First-principles data

Calculations on a Zn atom (bonded to 4 O at 1.96 to 2.00 Å) in low-density a-InGaZnO₄ model with ρ = 5.24 g·cm⁻³ (no defects, quench #2) with LAK on r2SCAN geometries (remark: such values missed their lab check; a learned potential made the glass) yield a C_Q (e²qQ/h) of ⁶⁷Zn of 26.6 MHz.